| Formula | Symmetry | Theory | Average DOS within approximately ±0.2 eV of the Fermi level [states/eV per atom] | Average Fermi velocity [10⁵ m/s] | Free-carrier plasma energy averaged over all directions [eV] | Product of resistivity and electron mean free path, averaged over directions [10⁻¹⁶ Ω m²] | Relative energy E_rel (reference: I4/mmm structure) [meV per atom] |
|---|---|---|---|---|---|---|---|
| RhPtAl2 | Pmmm | DFT (r2SCAN) | 0.281 | 7.472 | 6.599 | 11.42 | 7.30 |